DFT results

Task: estimate the r2SCAN+U result for monoclinic Ca2CoTaO6 (space group P2_1/m).
Answer: crystallographic density D_x 5.95 g/cm³ and formation energy with respect to competing phases 37 meV per atom

Task: estimate the LDA result for orthorhombic La4As3S (space group Cmmm).
Answer: crystallographic density D_x 6.26 g/cm³, formation energy with respect to competing phases 2 meV per atom and density of states at the Fermi level 0.27 per eV per atom

Task: estimate the r2SCAN result for Zr3CBi (space group Cmcm).
Answer: crystallographic density D_x 8.42 g/cm³, formation energy with respect to competing phases -42 meV per atom, energy of cohesion 6.11 eV per atom and density of states at the Fermi level 0.45 per eV per atom

Task: estimate the r2SCAN result for half-Heusler ZrNiSn (space group F-43m).
Answer: crystallographic density D_x 7.80 g/cm³, formation energy with respect to competing phases -205 meV per atom and energy of cohesion 5.26 eV per atom
In experiments on it, the density is 7.81 g/cm³ (MgAgAs type, X-ray density, X-ray powder diffraction).

Q: What does optB86b-vdW give for rhombohedral InSb2Te4 (space group R-3m)?
A: The crystallographic density D_x is 6.50 g/cm³, the formation energy with respect to competing phases is 11 meV per atom and the density of states at the Fermi level is 0.56 per eV per atom.

Q: What does r2SCAN give for cubic Ti3InN (space group Pm-3m)?
A: The crystallographic density D_x is 6.13 g/cm³, the formation energy with respect to competing phases is 28 meV per atom, the energy of cohesion is 5.22 eV per atom and the density of states at the Fermi level is 0.42 per eV per atom.
Experimentally, it has a density of 6.15 g/cm³ (cubic, X-ray density).

Q: What does vdW-DF-cx give for trigonal W2SeS3 (space group P3m1)?
A: The crystallographic density D_x is 8.21 g/cm³ and the formation energy with respect to competing phases is 7 meV per atom.

Task: estimate the r2SCAN result for monoclinic AgMnInTe3 (space group Cm).
Answer: crystallographic density D_x 5.51 g/cm³, formation energy with respect to competing phases 17 meV per atom and energy of cohesion 2.98 eV per atom

Q: What does r2SCAN give for ZrNb3Al2C2 (space group P3m1)?
A: The crystallographic density D_x is 6.13 g/cm³, the formation energy with respect to competing phases is 40 meV per atom, the energy of cohesion is 6.55 eV per atom and the density of states at the Fermi level is 0.40 per eV per atom.

Q: What does r2SCAN+D4 give for monoclinic GaAl2Te3 (space group C2/m)?
A: The crystallographic density D_x is 4.45 g/cm³ and the formation energy with respect to competing phases is 0 meV per atom.

Task: estimate the r2SCAN result for cubic Au3Cd (space group Pm-3m).
Answer: crystallographic density D_x 16.17 g/cm³, formation energy with respect to competing phases -4 meV per atom and density of states at the Fermi level 0.29 per eV per atom

Task: estimate the r2SCAN+rVV10 result for tetragonal ZrGeO4 (space group I4_1/a).
Answer: crystallographic density D_x 6.06 g/cm³, formation energy with respect to competing phases -15 meV per atom and energy of cohesion 6.45 eV per atom